First-principles data

Task: estimate the rev-vdW-DF2 result for C2H6 adsorbed on Al/Cu-terminated η2-CuAl(001) (axes b < c < a).
Answer: C–H bond length in the adsorbate 1.10 Å and C–C bond distance in the adsorbate 1.52 Å